Q: What does transition-state theory on RPBE//r2SCAN+rVV10 give for the reaction H2 → H* + H* (dissociative adsorption) on bare GaAs(110) (1.35 nm² cell) (remark: r2SCAN+rVV10 missed its lab check on barriers)?
A: The log10 of the rate in s⁻¹ per unoccupied site for gas-phase reactant at 1 Torr crossing the barrier at 100 °C is -15.5, the log10 of the rate in s⁻¹ per unoccupied site for gas-phase reactant at 1 Torr crossing the barrier at 200 °C is -11.4, the log10 of the rate in s⁻¹ per unoccupied site for gas-phase reactant at 1 Torr crossing the barrier at 300 °C is -8.7 and the log10 of the rate in s⁻¹ per unoccupied site for gas-phase reactant at 1 Torr crossing the barrier at 400 °C is -6.9.